Simulation summary

molybdenum diarsenide (MoAs2) (space group No. 36), -1% biaxial strain in the (001) plane by SCAN → average DOS within approximately ±0.2 eV of the Fermi level 0.158 states/eV per atom
zirconium dialuminide (ZrAl2) (space group No. 180) by WC → average DOS within approximately ±0.2 eV of the Fermi level 1.126 states/eV per atom
TiCu5Au4 (space group No. 12) by PBEsol → average DOS within approximately ±0.2 eV of the Fermi level 0.387 states/eV per atom
Pd2Si (space group P63/mmc), at 20 GPa by vdW-DF → average DOS within approximately ±0.2 eV of the Fermi level 0.393 states/eV per atom